Computed values

* B2 VRu (space group No. 221), (110) facet, 4.2 Å thick film: r2SCAN+SOC workfunction 4.71 eV
* La8Ag2Al (space group No. 12), (110) facet, 4.9 Å thick film: DFT (r2SCAN) workfunction 2.83 eV
* Ta3V2Mo3 (space group Immm), (010) surface, 4.5 Å film: hybrid DFT (HSE06) workfunction 4.61 eV
* Y3Rh2Au3 (space group No. 189), (10-10) facet, 18.5 Å thick film: HISS workfunction 3.35 eV
* SrAuP, thin (100)-oriented layer, thickness t ≈ 8 Å (ordered-cell indices), Hg substitution at the outermost Au sites: DFT (r2SCAN) workfunction 3.30 eV
* Ta7Mo (space group No. 166), (11-20) facet, 4.6 Å thick film: DFT (PBEsol) workfunction 4.66 eV
* Au3Sn2Sb2 (space group C2/m), (110) surface, 4.0 Å film: DFT (PBEsol) workfunction 4.26 eV
* CaYCu2Ga4 (space group No. 38), (110) facet, 5.3 Å thick film: hybrid DFT (HSE06) workfunction 3.91 eV
* Ir3PtGa4 (space group No. 123), (110) facet, 8.2 Å thick film: HISS workfunction 5.08 eV
* Ta2W, thin (001)-oriented layer, roughly 10 angstroms thick: DFT (r2SCAN) workfunction 4.00 eV
* LaPdGeP (space group P4/nmm), (100) surface, 6.2 Å film: DFT (r2SCAN) workfunction 3.65 eV
* Pd3Au4 (space group No. 71), (010) facet, 5.9 Å thick film: DFT (PBEsol) workfunction 5.27 eV
* HfTaAu (space group P4/nmm), (100) surface, 5.1 Å film: optB88-vdW workfunction 4.02 eV
* TiMo2RuN4 (space group No. 164), (11-20) facet, 5.7 Å thick film: DFT (r2SCAN) workfunction 4.09 eV
* VPt (space group P4/mmm), (101) surface, 19.8 Å film: hybrid DFT (HSE06) workfunction 4.97 eV
* HfPd2Cu, thin (100)-oriented layer, film thickness ca. 8 Å, Miller indices {110} in the underlying tetragonal lattice, Ni substitution at the outermost Cu positions: DFT (PBEsol) workfunction 4.38 eV
* Rh4Ni5, thin (100)-oriented layer, ~8 Å slab cut parallel to {110} of the cubic parent structure, with Pt occupying the outermost Ni sites: hybrid DFT (HSE06) (remark: doubtful) workfunction 4.42 eV
* Co2PdNi (space group No. 119), (100) facet, 3.6 Å thick film: hybrid DFT (HSE06) (remark: doubtful: the cells may be in different spin or electronic states, so their differences needn't come from the stated change) workfunction 4.50 eV
* hcp Au, (11-20) facet, 4.3 Å thick film: DFT-LDA (remark: doubtful: the k-mesh, or the interpolation on it, may be too coarse) workfunction 5.58 eV; vs expt.: Au (Fm-3m): work function 5 eV
* V3Fe2 (space group P4/mmm), (110) surface, 6.1 Å film: DFT (r2SCAN) (remark: doubtful) workfunction 4.60 eV
* IrPt2 (space group No. 164), (10-10) facet, 21.5 Å thick film: DFT (PBEsol) workfunction 5.59 eV
* Mo2IrNiGe2 (space group No. 115), (001) facet, 18.9 Å thick film: r2SCAN+rVV10 workfunction 4.21 eV
* CaYPt2, thin (110)-oriented layer, thickness t ≈ 10 Å (ordered-cell indices), Sc substitution at the outermost Ca sites: DFT (PBEsol) workfunction 3.59 eV
* BaRh2Zn (space group No. 160), (11-20) facet, 10.9 Å thick film: DFT (r2SCAN) workfunction 3.19 eV